Simulation summary

At the r2SCAN+rVV10 level, Y12Ni3Zn4 in R3 shows a volume of 24.6 A^3/atom.
According to DFT-PBE, InNaPo2 in I-42d has a volume of 43.2 A^3/atom.